HSE06 hybrid DFT predicts that the point defect H$_\text{i}$ in zinc-blende CSi (in its lowest form at each charge) (remark: not checked against measurements) has a change in defect formation energy at -1.5% volumetric strain under hydrostatic deformation, charge state -1, Fermi level at the VBM of 54 meV, a change in defect formation energy at +1.5% volumetric strain under hydrostatic deformation, charge state -1, Fermi level at the VBM of -53 meV, a change in defect formation energy at -2% biaxial strain in the (001) plane, most favorable orientation, charge state -1, Fermi level at the VBM of 15 meV, a change in defect formation energy at +2% biaxial strain in the (001) plane, most favorable orientation, charge state -1, Fermi level at the VBM of -240 meV, a strain-induced shift in formation energy for the lowest-energy defect orientation, uniaxial stress along [110], -1% strain, q = -1, E$_F$ = E$_{VBM}$ of -46 meV and a strain-induced shift in formation energy for the lowest-energy defect orientation, uniaxial stress along [110], +1% strain, q = -1, E$_F$ = E$_{VBM}$ of -67 meV.
HSE06 hybrid DFT predicts that Mn on Hf's site in HfZrO4 (Pc) (an ordered alloy, in its lowest form at each charge) (remark: the supercell may bias an open shell's anisotropy; not checked against measurements) has a change in defect formation energy at -1.5% volumetric strain under hydrostatic deformation, charge state -1, Fermi level at the VBM of -40 meV, a change in defect formation energy at +1.5% volumetric strain under hydrostatic deformation, charge state -1, Fermi level at the VBM of 34 meV, a change in defect formation energy at -2% biaxial strain in the (001) plane for charge state -1, with the Fermi level at the VBM of -206 meV, a change in defect formation energy at +2% biaxial strain in the (001) plane for charge state -1, with the Fermi level at the VBM of 124 meV, a change in defect formation energy at -1% strain under uniaxial stress along [100], charge state -1, Fermi level at the VBM of -30 meV and a change in defect formation energy at +1% strain under uniaxial stress along [100], charge state -1, Fermi level at the VBM of 23 meV.
HSE06 hybrid DFT gives the point defect O$_\text{i}$ in monoclinic O$_2$Zr (in its lowest form at each charge) (remark: not checked against measurements) a change in defect formation energy at -1.5% volumetric strain under hydrostatic deformation, charge state -2, Fermi level at the VBM of 47 meV, a change in defect formation energy at +1.5% volumetric strain under hydrostatic deformation, charge state -2, Fermi level at the VBM of -7 meV, a change in defect formation energy at -2% biaxial strain in the (001) plane for charge state -2, with the Fermi level at the VBM of 140 meV, a change in defect formation energy at +2% biaxial strain in the (001) plane for charge state -2, with the Fermi level at the VBM of 14 meV, a change in defect formation energy at -1% strain under uniaxial stress along [100], charge state -2, Fermi level at the VBM of -2 meV and a change in defect formation energy at +1% strain under uniaxial stress along [100], charge state -2, Fermi level at the VBM of 15 meV.
HSE06 hybrid DFT predicts that the point defect C$_\text{O}$ in B1 MgO (in its lowest form at each charge) (remark: not checked against measurements) has a change in defect formation energy at -1.5% volumetric strain under hydrostatic deformation, charge state -2, Fermi level at the VBM of 250 meV, a change in defect formation energy at +1.5% volumetric strain under hydrostatic deformation, charge state -2, Fermi level at the VBM of -247 meV, a change in defect formation energy at -2% biaxial strain in the (001) plane, most favorable orientation, charge state -2, Fermi level at the VBM of 335 meV, a change in defect formation energy at +2% biaxial strain in the (001) plane, most favorable orientation, charge state -2, Fermi level at the VBM of -517 meV, a strain-induced shift in formation energy for the lowest-energy defect orientation, uniaxial stress along [110], -1% strain, q = -2, E$_F$ = E$_{VBM}$ of 41 meV and a strain-induced shift in formation energy for the lowest-energy defect orientation, uniaxial stress along [110], +1% strain, q = -2, E$_F$ = E$_{VBM}$ of -199 meV.
HSE06 hybrid DFT predicts that the Si$_\text{Hf}$-O$_\text{i}$ complex in monoclinic HfO$_2$ (P2$_1$/c) (in its lowest form at each charge) (remark: the supercell may bias an open shell's anisotropy; not checked against measurements) has a change in defect formation energy at -1.5% volumetric strain under hydrostatic deformation, charge state +1, Fermi level at the VBM of 1 meV, a change in defect formation energy at +1.5% volumetric strain under hydrostatic deformation, charge state +1, Fermi level at the VBM of -16 meV, a change in defect formation energy at -2% biaxial strain in the (001) plane for charge state +1, with the Fermi level at the VBM of -360 meV, a change in defect formation energy at +2% biaxial strain in the (001) plane for charge state +1, with the Fermi level at the VBM of 180 meV, a change in defect formation energy at -1% strain under uniaxial stress along [100], charge state +1, Fermi level at the VBM of -72 meV and a change in defect formation energy at +1% strain under uniaxial stress along [100], charge state +1, Fermi level at the VBM of 71 meV.
DFT (PBEsol) predicts that the point defect W$_\text{Sc}$ in L12 Al$_3$Sc (remark: not checked against measurements) has a change in defect formation energy at -1.5% volumetric strain under hydrostatic deformation of -87 meV, a change in defect formation energy at +1.5% volumetric strain under hydrostatic deformation of 85 meV, a formation energy shift under -2% in-plane biaxial strain on (001) of -207 meV, a formation energy shift under +2% in-plane biaxial strain on (001) of 152 meV, a formation energy change ΔE$_{form}$ (uniaxial stress ∥ [100], -1% strain) of -41 meV and a formation energy change ΔE$_{form}$ (uniaxial stress ∥ [100], +1% strain) of 32 meV.
HSE06 hybrid DFT gives Li on Zn's site next to a vacancy of Zn in wurtzite ZnO (P63mc) (in its lowest form at each charge) (remark: not checked against measurements) a change in defect formation energy at -1.5% volumetric strain under hydrostatic deformation, charge state -2, Fermi level at the VBM of -11 meV, a change in defect formation energy at +1.5% volumetric strain under hydrostatic deformation, charge state -2, Fermi level at the VBM of -15 meV, a change in defect formation energy at -2% biaxial strain in the (001) plane for charge state -2, with the Fermi level at the VBM of -70 meV, a change in defect formation energy at +2% biaxial strain in the (001) plane for charge state -2, with the Fermi level at the VBM of -58 meV, a strain-induced shift in formation energy for the lowest-energy defect orientation, uniaxial stress along [100], -1% strain, q = -2, E$_F$ = E$_{VBM}$ of -44 meV and a strain-induced shift in formation energy for the lowest-energy defect orientation, uniaxial stress along [100], +1% strain, q = -2, E$_F$ = E$_{VBM}$ of -38 meV.
HSE06 hybrid DFT predicts that the point defect Se$_\text{O}$ in GaInO$_4$Zn (P2/m) (with its cations ordered, in its lowest form at each charge) (remark: not checked against measurements) has a change in defect formation energy at -1.5% volumetric strain under hydrostatic deformation, charge state +2, Fermi level at the VBM of 378 meV, a change in defect formation energy at +1.5% volumetric strain under hydrostatic deformation, charge state +2, Fermi level at the VBM of -398 meV, a change in defect formation energy at -2% biaxial strain in the (001) plane for charge state +2, with the Fermi level at the VBM of -127 meV, a change in defect formation energy at +2% biaxial strain in the (001) plane for charge state +2, with the Fermi level at the VBM of -40 meV, a change in defect formation energy at -1% strain under uniaxial stress along [100], charge state +2, Fermi level at the VBM of 1 meV and a change in defect formation energy at +1% strain under uniaxial stress along [100], charge state +2, Fermi level at the VBM of -6 meV.
DFT (PBEsol) predicts that the point defect S$_\text{Al}$ in B2 AlNi (Pm$\bar{3}$m) (remark: not checked against measurements) has a change in defect formation energy at -1.5% volumetric strain under hydrostatic deformation of 7 meV, a change in defect formation energy at +1.5% volumetric strain under hydrostatic deformation of -8 meV, a formation energy shift under -2% in-plane biaxial strain on (001) of 4 meV, a formation energy shift under +2% in-plane biaxial strain on (001) of -15 meV, a formation energy change ΔE$_{form}$ (uniaxial stress ∥ [100], -1% strain) of 0 meV and a formation energy change ΔE$_{form}$ (uniaxial stress ∥ [100], +1% strain) of -1 meV.
HSE06 hybrid DFT gives the H$_\text{i}$-O$_\text{i}$ complex in alpha-Al$_2$O$_3$ (R$\bar{3}$c) (in its lowest form at each charge) (remark: not checked against measurements) a change in defect formation energy at -1.5% volumetric strain under hydrostatic deformation, charge state -1, Fermi level at the VBM of 306 meV, a change in defect formation energy at +1.5% volumetric strain under hydrostatic deformation, charge state -1, Fermi level at the VBM of -304 meV, a change in defect formation energy at -2% biaxial strain in the (001) plane for charge state -1, with the Fermi level at the VBM of 454 meV, a change in defect formation energy at +2% biaxial strain in the (001) plane for charge state -1, with the Fermi level at the VBM of -696 meV, a strain-induced shift in formation energy for the lowest-energy defect orientation, uniaxial stress along [100], -1% strain, q = -1, E$_F$ = E$_{VBM}$ of 34 meV and a strain-induced shift in formation energy for the lowest-energy defect orientation, uniaxial stress along [100], +1% strain, q = -1, E$_F$ = E$_{VBM}$ of -215 meV.
DFT (PBEsol) predicts that the point defect Pd$_\text{Ru}$ in hcp Ru (remark: this method missed its lab check) has a change in defect formation energy at -1.5% volumetric strain under hydrostatic deformation of 32 meV, a change in defect formation energy at +1.5% volumetric strain under hydrostatic deformation of -33 meV, a formation energy shift under -2% in-plane biaxial strain on (001) of 38 meV, a formation energy shift under +2% in-plane biaxial strain on (001) of -50 meV, a formation energy change ΔE$_{form}$ (uniaxial stress ∥ [100], -1% strain) of 7 meV and a formation energy change ΔE$_{form}$ (uniaxial stress ∥ [100], +1% strain) of -9 meV.
HSE06 hybrid DFT gives interstitial Si in zinc-blende SiGe (F-43m) (an ordered alloy, in its lowest form at each charge) (remark: not checked against measurements) a formation energy relative to the unstrained crystal at -1.5% hydrostatic volume strain, defect charge 0 of 120 meV, a formation energy relative to the unstrained crystal at +1.5% hydrostatic volume strain, defect charge 0 of -118 meV, a formation energy shift for q = 0 under -2% in-plane biaxial strain on (001), energetically preferred orientation of 166 meV, a formation energy shift for q = 0 under +2% in-plane biaxial strain on (001), energetically preferred orientation of -267 meV, an E$_{form}$(ε = -1%) − E$_{form}$(ε = 0), uniaxial σ ∥ [110], q = 0, lowest-energy orientation of 8 meV and an E$_{form}$(ε = +1%) − E$_{form}$(ε = 0), uniaxial σ ∥ [110], q = 0, lowest-energy orientation of -114 meV.
HSE06 hybrid DFT predicts that the F$_\text{O}$-F$_\text{i}$ complex in α-quartz O$_2$Si (in its lowest form at each charge) (remark: the pair may not be bound; not checked against measurements) has a change in defect formation energy at -1.5% volumetric strain under hydrostatic deformation, charge state -2, Fermi level at the VBM of 71 meV, a change in defect formation energy at +1.5% volumetric strain under hydrostatic deformation, charge state -2, Fermi level at the VBM of -78 meV, a change in defect formation energy at -2% biaxial strain in the (001) plane for charge state -2, with the Fermi level at the VBM of 189 meV, a change in defect formation energy at +2% biaxial strain in the (001) plane for charge state -2, with the Fermi level at the VBM of -186 meV, a strain-induced shift in formation energy for the lowest-energy defect orientation, uniaxial stress along [100], -1% strain, q = -2, E$_F$ = E$_{VBM}$ of 38 meV and a strain-induced shift in formation energy for the lowest-energy defect orientation, uniaxial stress along [100], +1% strain, q = -2, E$_F$ = E$_{VBM}$ of -75 meV.
DFT (PBEsol) gives the point defect Y$_\text{Pt}$ in fcc Pt (remark: this method missed its lab check) a change in defect formation energy at -1.5% volumetric strain under hydrostatic deformation of 190 meV, a change in defect formation energy at +1.5% volumetric strain under hydrostatic deformation of -188 meV, a formation energy shift under -2% in-plane biaxial strain on (111) of 248 meV, a formation energy shift under +2% in-plane biaxial strain on (111) of -145 meV, a formation energy change ΔE$_{form}$ (uniaxial stress ∥ [100], -1% strain) of 22 meV and a formation energy change ΔE$_{form}$ (uniaxial stress ∥ [100], +1% strain) of -22 meV.
HSE06 hybrid DFT gives a vacancy of N next to a vacancy of Si in Si2N2O (Cmc21) (in its lowest form at each charge) (remark: the supercell may bias an open shell's anisotropy; not checked against measurements) a change in defect formation energy at -1.5% volumetric strain under hydrostatic deformation, charge state +1, Fermi level at the VBM of -232 meV, a change in defect formation energy at +1.5% volumetric strain under hydrostatic deformation, charge state +1, Fermi level at the VBM of 211 meV, a change in defect formation energy at -2% biaxial strain in the (001) plane for charge state +1, with the Fermi level at the VBM of -97 meV, a change in defect formation energy at +2% biaxial strain in the (001) plane for charge state +1, with the Fermi level at the VBM of -167 meV, a change in defect formation energy at -1% strain under uniaxial stress along [100], charge state +1, Fermi level at the VBM of -12 meV and a change in defect formation energy at +1% strain under uniaxial stress along [100], charge state +1, Fermi level at the VBM of -12 meV.
HSE06 hybrid DFT gives the point defect Ag$_\text{Sn}$ in rutile O$_2$Sn (in its lowest form at each charge) (remark: the supercell may bias an open shell's anisotropy; not checked against measurements) a formation energy relative to the unstrained crystal at -1.5% hydrostatic volume strain, defect charge 0 of -24 meV, a formation energy relative to the unstrained crystal at +1.5% hydrostatic volume strain, defect charge 0 of 17 meV, an E$_{form}$(ε$_{biax}$ = -2%) − E$_{form}$(ε$_{biax}$ = 0), (001) plane, q = 0 of -135 meV, an E$_{form}$(ε$_{biax}$ = +2%) − E$_{form}$(ε$_{biax}$ = 0), (001) plane, q = 0 of -54 meV, a strain-induced shift in formation energy for charge state q = 0, uniaxial stress along [100], ε = -1% of -12 meV and a strain-induced shift in formation energy for charge state q = 0, uniaxial stress along [100], ε = +1% of 9 meV.
HSE06 hybrid DFT gives the C$_\text{Si}$-H$_\text{i}$ complex in c-Si (in its lowest form at each charge) a formation energy relative to the unstrained crystal at -1.5% hydrostatic volume strain, defect charge 0 of -98 meV, a formation energy relative to the unstrained crystal at +1.5% hydrostatic volume strain, defect charge 0 of 92 meV, a formation energy shift for q = 0 under -2% in-plane biaxial strain on (001), energetically preferred orientation of -186 meV, a formation energy shift for q = 0 under +2% in-plane biaxial strain on (001), energetically preferred orientation of 134 meV, an E$_{form}$(ε = -1%) − E$_{form}$(ε = 0), uniaxial σ ∥ [110], q = 0, lowest-energy orientation of -94 meV and an E$_{form}$(ε = +1%) − E$_{form}$(ε = 0), uniaxial σ ∥ [110], q = 0, lowest-energy orientation of -24 meV.
HSE06 hybrid DFT predicts that the point defect Ta$_\text{Si}$ in beta-N$_4$Si$_3$ (P6$_3$/m) (in its lowest form at each charge) (remark: the supercell may bias an open shell's anisotropy; not checked against measurements) has a formation energy relative to the unstrained crystal at -1.5% hydrostatic volume strain, defect charge 0 of 252 meV, a formation energy relative to the unstrained crystal at +1.5% hydrostatic volume strain, defect charge 0 of -249 meV, an E$_{form}$(ε$_{biax}$ = -2%) − E$_{form}$(ε$_{biax}$ = 0), (001) plane, q = 0 of 353 meV, an E$_{form}$(ε$_{biax}$ = +2%) − E$_{form}$(ε$_{biax}$ = 0), (001) plane, q = 0 of -378 meV, an E$_{form}$(ε = -1%) − E$_{form}$(ε = 0), uniaxial σ ∥ [100], q = 0, lowest-energy orientation of -9 meV and an E$_{form}$(ε = +1%) − E$_{form}$(ε = 0), uniaxial σ ∥ [100], q = 0, lowest-energy orientation of -116 meV.
DFT (PBEsol) gives the point defect Zn$_\text{Ru}$ in B2 AlRu (remark: not checked against measurements) a change in defect formation energy at -1.5% volumetric strain under hydrostatic deformation of 32 meV, a change in defect formation energy at +1.5% volumetric strain under hydrostatic deformation of -36 meV, a formation energy shift under -2% in-plane biaxial strain on (001) of 21 meV, a formation energy shift under +2% in-plane biaxial strain on (001) of -66 meV, a formation energy change ΔE$_{form}$ (uniaxial stress ∥ [100], -1% strain) of 6 meV and a formation energy change ΔE$_{form}$ (uniaxial stress ∥ [100], +1% strain) of -10 meV.
HSE06 hybrid DFT predicts that C on O's site next to interstitial Li in β-Ga2O3 (C2/m) (in its lowest form at each charge) (remark: not checked against measurements) has a change in defect formation energy at -1.5% volumetric strain under hydrostatic deformation, charge state +1, Fermi level at the VBM of 183 meV, a change in defect formation energy at +1.5% volumetric strain under hydrostatic deformation, charge state +1, Fermi level at the VBM of -176 meV, a change in defect formation energy at -2% biaxial strain in the (001) plane for charge state +1, with the Fermi level at the VBM of 765 meV, a change in defect formation energy at +2% biaxial strain in the (001) plane for charge state +1, with the Fermi level at the VBM of -598 meV, a change in defect formation energy at -1% strain under uniaxial stress along [100], charge state +1, Fermi level at the VBM of 176 meV and a change in defect formation energy at +1% strain under uniaxial stress along [100], charge state +1, Fermi level at the VBM of -169 meV.
HSE06 hybrid DFT predicts that the point defect V$_\text{Ga}$ in CuAu-I ordered As$_2$GaIn (P$\bar{4}$m2) (an ordered alloy, in its lowest form at each charge) (remark: the spin is unsure; not checked against measurements) has a change in defect formation energy at -1.5% volumetric strain under hydrostatic deformation, charge state -1, Fermi level at the VBM of -72 meV, a change in defect formation energy at +1.5% volumetric strain under hydrostatic deformation, charge state -1, Fermi level at the VBM of 40 meV, a change in defect formation energy at -2% biaxial strain in the (001) plane for charge state -1, with the Fermi level at the VBM of -106 meV, a change in defect formation energy at +2% biaxial strain in the (001) plane for charge state -1, with the Fermi level at the VBM of -47 meV, a formation enthalpy change of the defect in charge state -1 with uniaxial loading along the tetragonal-cell [100] direction to -1% strain, preferred orientation, Fermi energy at the valence-band edge of -71 meV and a formation enthalpy change of the defect in charge state -1 with uniaxial loading along the tetragonal-cell [100] direction to +1% strain, preferred orientation, Fermi energy at the valence-band edge of -42 meV.
DFT (PBEsol) predicts that the point defect V$_\text{Ti}$ in C54 Si$_2$Ti (Fddd) (remark: not checked against measurements) has a change in defect formation energy at -1.5% volumetric strain under hydrostatic deformation of -53 meV, a change in defect formation energy at +1.5% volumetric strain under hydrostatic deformation of 45 meV, a formation energy shift under -2% in-plane biaxial strain on (001) of -188 meV, a formation energy shift under +2% in-plane biaxial strain on (001) of 99 meV, a formation energy change ΔE$_{form}$ (uniaxial stress ∥ [100], -1% strain) of -55 meV and a formation energy change ΔE$_{form}$ (uniaxial stress ∥ [100], +1% strain) of 43 meV.
HSE06 hybrid DFT predicts that the C$_\text{N}$-Ge$_\text{Al}$ complex in wurtzite AlN (P6$_3$mc) (in its lowest form at each charge) (remark: not checked against measurements) has a change in defect formation energy at -1.5% volumetric strain under hydrostatic deformation, charge state +1, Fermi level at the VBM of 86 meV, a change in defect formation energy at +1.5% volumetric strain under hydrostatic deformation, charge state +1, Fermi level at the VBM of -83 meV, a change in defect formation energy at -2% biaxial strain in the (001) plane for charge state +1, with the Fermi level at the VBM of 88 meV, a change in defect formation energy at +2% biaxial strain in the (001) plane for charge state +1, with the Fermi level at the VBM of -57 meV, a strain-induced shift in formation energy for the lowest-energy defect orientation, uniaxial stress along [100], -1% strain, q = +1, E$_F$ = E$_{VBM}$ of 7 meV and a strain-induced shift in formation energy for the lowest-energy defect orientation, uniaxial stress along [100], +1% strain, q = +1, E$_F$ = E$_{VBM}$ of -12 meV.
HSE06 hybrid DFT predicts that the point defect Zr$_\text{Y}$ in bixbyite O$_3$Y$_2$ (in its lowest form at each charge) (remark: not checked against measurements) has a change in defect formation energy at -1.5% volumetric strain under hydrostatic deformation, charge state -1, Fermi level at the VBM of -3 meV, a change in defect formation energy at +1.5% volumetric strain under hydrostatic deformation, charge state -1, Fermi level at the VBM of -7 meV, a change in defect formation energy at -2% biaxial strain in the (001) plane, most favorable orientation, charge state -1, Fermi level at the VBM of -30 meV, a change in defect formation energy at +2% biaxial strain in the (001) plane, most favorable orientation, charge state -1, Fermi level at the VBM of -85 meV, a strain-induced shift in formation energy for the lowest-energy defect orientation, uniaxial stress along [110], -1% strain, q = -1, E$_F$ = E$_{VBM}$ of -43 meV and a strain-induced shift in formation energy for the lowest-energy defect orientation, uniaxial stress along [110], +1% strain, q = -1, E$_F$ = E$_{VBM}$ of -45 meV.